{"compound": "Si at the Σ3 (110) twist grain boundary in bcc W", "system": "1.17 solute atoms per nm²", "method": "GGA-PBEsol", "remark": "the same calculation in r2SCAN missed its lab check", "most negative segregation energy among the sites, from the most stable site in bulk W (negative = attractive) [eV]": -0.27}